r²SCAN+rVV10 run on adsorbate-free WC(0001) ending in a top layer of W, etch step CF4(g) → CF3 (on 3 W) + F (on 1 W) (CF4 breaking its C-F bond), 0.88 nm² surface cell (remark: not checked against measurements) finished: E_ads before reaction (negative = bound) = -0.23 eV, reaction energy relative to the separated reactants = -1.35 eV, energy change for the same dissociation on going from isolated reactants to the most stable product identified (whose bonding need not match the equation) = -1.87 eV